α-Al2O3, Fe in an interstitial position, uncharged, 2 unpaired e⁻ by hybrid DFT (HSE06) → on-site IFC of Fe (softest axis) 10.3 eV/Å², middle eigenvalue of the on-site force-constant matrix of Fe 10.3 eV/Å², largest eigenvalue of the on-site force-constant matrix of Fe 25.3 eV/Å²
perovskite SrZrO3 with 1 Mg_Zr and 1 W_Zr substitutions in 8 formula units, lowest-energy config. found, stress = 0, SG P-1, pseudocubic a ≤ b ≤ c by r2SCAN+rVV10 (remark: not checked against measurements) → lattice parameter along the a axis 4.064 angstrom, b-axis lattice constant 4.068 angstrom, cell parameter along the c axis 4.074 angstrom, formula unit volume Vfu 67.35 Å3, mean bridging-anion bond angle between neighbouring octahedra 157.9 deg, maximum absolute deviation of the lattice angles α, β, γ from 90° 0.2 deg
self-supporting (101)-cut sheet of tetragonal anatase (I41/amd) TiO2 made up of 6 layers of cations, p(2×1), clean surfaces, 1 Sr on Ti sites plus 1 O vacancy per 39 Å², dopants one cation layer below the surface by one-shot HSE06 on r2SCAN+rVV10 orbitals and geometries (remark: not checked against measurements; the k-mesh can miss a band edge) → ionisation potential of the dopant-side surface 8.68 eV, ionisation energy of the far face 8.40 eV
added Ge atom in a-AlN, charge 0 e, most stable site in each amorphous cell, cell-averaged by r2SCAN+rVV10 on r2SCAN geometries (remark: not checked against measurements; a learned potential made the glass) → solution energy referenced to bulk Ge 2.07 eV, incorporation energy relative to an isolated Ge atom -1.99 eV
2×1-reconstructed diamond(001) surface, otherwise fully H-terminated, reaction Br* + H* → HBr(g) (recombinative desorption) at the two atoms of one dimer (C-Br and C-H), surface cell area 1.01 nm² by r2SCAN+rVV10 (remark: this method missed its lab check on barriers; a higher saddle may lie on the way; a lower path may exist; the products lie above the transition state; the saddle covers only part of the step; the saddle may be that of another motion; the surface rearranged as it relaxed) → forward reaction barrier, Ea,fwd 2.88 eV, overall barrier height, largest energy difference between any state and a later, higher one, counting desorption 3.28 eV
HCOOH adsorbed on Ru(0001) precovered with 1.3 dmbd per nm², 1.59 nm² cell, dmbd: 2,3-dimethylbutadiene by r2SCAN+rVV10//rev-vdW-DF2 (remark: the same calculation in rev-vdW-DF2 missed its lab check on clean surfaces) → E_ads (negative if bound) -0.98 eV
bare Ir(111) surface, band of the umbrella of CH3 bonded to C (2 modes per cell) at the reacting site after the step ZnEt* → Zn* + Et* (earlier: ZnEt2 dissociates at its bond to Et), 1.0 nm² supercell by DFT-PBEsol (remark: such values missed their lab check in r2SCAN+rVV10; the product may have lower forms) → intensity-weighted harmonic frequency ΣI_iω_i/ΣI_i 1307 cm⁻¹
N on O's site near the interface of amorphous Al2O3 on bixbyite In2O3(001), 7.2 Å into the bixbyite In2O3 from interface 1 by TASK (remark: one site in one model; one charge is only metastable; the defect moves or rebonds away from this site; an unsure charge correction; the same calculation in HSE06 missed its lab check) → (+5/+4) charge-transition level measured from the valence-band top of bixbyite In2O3 -0.01 eV
Mg-Ta co-doped m-ZrO2 (P21/c), 3.12 cat% Mg and 6.25 cat% Ta, no applied stress, one SQS realization with cell contents Zr29Ta2MgO64 by HSE06 on r2SCAN+rVV10 geometries (remark: not checked against measurements) → calculated band-gap energy (counting any defect levels) 5.06 eV
β-Si3N4 (space group No. 176), B replacing Si next to O replacing N, N site surrounded by 3 Si atoms averaging 1.73 Å away, m_tot(q = 0) = 0 μB, m_tot(q = -1) = 1 μB by DD-r2SCAN (remark: one charge is never the lowest (negative U)) → total mass-weighted distortion ΔQ (0/-1) 1.39 amu^½ Å, maximum displacement of any atom between the q = 0 and q = -1 geometries 0.36 angstrom
Sr-Nb co-doped m-HfO2 (P21/c), 6.25 cat% Sr and 12.5 cat% Nb, no applied stress, one SQS realization with cell contents Hf26Nb4Sr2O64 by DFT (LDA) (remark: not checked against measurements) → minimum pseudocubic lattice parameter 5.070 angstrom, second-longest pseudocubic lattice parameter 5.158 angstrom, longest pseudocubic lattice constant 5.211 angstrom
reaction Ni(dmap)2* → Ni(dmap)* + dmap* on Al/Ni-terminated NiAl(110) precovered with 4.9 C2H5 per nm², 1.64 nm² cell, dmap: 1-dimethylamino-2-propoxide by r2SCAN+rVV10//rev-vdW-DF2 (remark: the same calculation in rev-vdW-DF2 missed its lab check on clean surfaces' barriers; the layer rearranges into a higher form than its reference, and a lower one may exist; the clean surface was searched harder than the layer; the saddle is mainly another motion than the bond's breaking; it binds differently on the clean surface; DFT didn't follow the whole path; the clean surface's value is doubtful) → transition-state energy relative to that on the clean surface, both referenced to the gas phase 1.25 eV